DFT results

ωB97M-V//r2SCAN+rVV10 predicts that the reaction N-H* + MoO2Cl2 → N-MoO2Cl* + HCl at a full inhibitor layer of acetic acid (bound by AcOH + NH2* → C2H3O2* + NH3; 4.3 per nm²), less one molecule per cell, on amorphous Si₃N₄ with 4.3 NH₂ and 4.3 NH per 100 Å² of surface (1.16 nm² cell) (remark: not checked against measurements; its edge-sharing tetrahedra may be unusually reactive; one patch of a glass that a learned potential made; the slab has a lower form) has a ΔETS (vs. separated reactants) of -0.08 eV, an activation barrier from the adsorbed state of 1.30 eV, an adsorbed-product state energy with respect to the isolated reactants of -0.49 eV and an overall energy change of reaction from isolated reactants to isolated products of -0.11 eV.

r2SCAN+rVV10 predicts that Ru adatom on free-standing 1L 1H-MoS₂ with one V_Mo point defect (where it lands) has a Bader charge on the Ru atom of 0.58 e, a site-projected moment of Ru (Hirshfeld scheme) of 0.17 μ_B, a spin moment of the whole cell (N↑ − N↓) of 2 μ_B and a shortest Ru–S distance d_min of 2.15 Å.